According to PET-OMat-S (machine-learned potential), Ga2BiSbS4 (P2) (remark: doubtful: the cell and its end members may not have kept one structure) has a mixing enthalpy with respect to P2/c GaBiS2 and P2/c GaSbS2 of -3.125 meV atom⁻¹.